{"formula": "ordered Sn0.5Ge0.5", "sg": "P63mc", "case": "(10-10) facet, slab thickness 7.5 Å, H-passivated", "xc": "DFT-PBEsol", "E_vac − E_CBM [eV]": 3.7}
{"formula": "AlO4W", "sg": "Cmmm", "case": "Sc dopant on a W site, sublattice concentration 1/4", "xc": "MS1", "substitution energy E_sub [eV]": -3.8}
{"formula": "Co7Nb2RuTa2", "sg": "C2/m", "case": "Zn dopant on a Co site (site 3 of 4), sublattice concentration 1/21", "xc": "DFT-PBEsol", "mean density of states in a window of roughly ±0.4 eV centred on EF [states/eV per atom]": 1.410, "spin polarisation near the Fermi level [%]": -1.11, "largest on-site spin moment [Bohr magnetons]": 0.135}
{"formula": "Al2InZn2", "case": "(100)-cut slab, around 10 Å in thickness, indices relative to the ordered structure's axes, outermost In exchanged for Sn", "xc": "DFT-r2SCAN", "work function φ [eV]": 4.5}
{"formula": "Ti8Ta2Al4C5Cl", "sg": "Cm", "case": "far pair", "xc": "DFT-r2SCAN", "remark": "doubtful: the reference from which the result counts may be unsound", "energy change ΔE on forming the pair from isolated defects [eV]": 0.263}
{"formula": "BaIr", "sg": "P63/mmc", "case": "(11-20) facet, t_film = 7.9 Å", "xc": "DFT-HSE06", "remark": "doubtful: it includes the strain energy of another functional's geometry", "surface energy per unit area [J/m^2]": 0.8}
{"formula": "MoS7SeTa3", "sg": "R3m", "case": "neutral Mo self-interstitial, simulation box of 36 atoms", "xc": "rVV10", "remark": "doubtful: the cells may differ in a second way, such as a distortion that only some of them made, so their differences needn't come from the stated change", "maximum change in position of a host atom [Å]": 3.319}
{"formula": "AsPd2SnSr", "sg": "Cmme", "case": "Si dopant on an As site, sublattice concentration 1/6", "xc": "DFT-r2SCAN", "substitution energy E_sub [eV]": 0.3}
{"formula": "AlIn3N3P", "sg": "P3m1", "case": "(11-20) facet, t_film = 3.5 Å", "xc": "DFT-PBEsol", "E_vac − E_CBM [eV]": 3.8}
{"formula": "GaZn4Zr5", "sg": "P4/mmm", "xc": "SG4", "mean density of states in a window of roughly ±0.2 eV centred on EF [states/eV per atom]": 0.652}
{"formula": "Sc6Se5Si", "sg": "C2/m", "xc": "DFT-r2SCAN", "a [Å]": 6.698, "b-axis length [Å]": 11.62, "unit cell dimension c [Å]": 6.712, "ρ_calc [g/cc]": 4.672, "⟨dNN⟩ [Å]": 2.655, "conventional unit-cell parameter β [deg]": 109.5}
{"formula": "SiTi3", "sg": "Pm-3n", "xc": "revTPSS", "remark": "doubtful: it includes the strain energy of another functional's geometry", "E_f [eV per atom]": -0.5}